First-principles data

Within r2SCAN+rVV10, a free-standing (001) slab of monoclinic (P21/c) HfO2 with 6 cation layers (O → 2 F substitution, 2 per 26 Å² on each side) (remark: not checked against measurements; the k-mesh can miss a band edge) is found to have an EA (bulk band edge, mean of both faces) of 4.94 eV.
Within HSE06 on r2SCAN+rVV10 geometries, a free-standing (010) slab of polar orthorhombic (Pca21) ZrO2 with 8 cation layers (P ∥ c, 2 H2O(ads) per face, 27 Å² cell) (remark: not checked against measurements; sensitive to the arrangement of H; the k-mesh can miss a band edge) is found to have an EA (bulk band edge, mean of both faces) of 2.46 eV.
Within r2SCAN+rVV10, a free-standing (-101) slab of monoclinic (P21/c) Hf0.5Zr0.5O2 with 8 cation layers (alternating Hf/Zr atomic layers, clean surfaces) (remark: not checked against measurements; the k-mesh can miss a band edge) is found to have an EA (bulk band edge, mean of both faces) of 2.44 eV.